DFT results

At the r2SCAN level, a neutral O-site vacancy (6-fold site) in a sheet of H2Cd2O3 (28-atom cell) shows an ionization potential of 2.16 eV.

According to PBEsol, Ta3Mo3CN5 (P2, monoclinic) has a N(E) within ~0.4 eV of EF of 0.316 states/eV per atom, a G_Hill of 233.4 GPa, a modulus of elasticity (Hill average) of 577.6 GPa, a highest Γ-point phonon frequency of the simulation cell of 684.9 cm^-1, a formation energy referenced to the Pmm2 phases of TaMoN2 and TaMoC2 of -59.43 meV/atom and a ν (Hill average) of 0.237.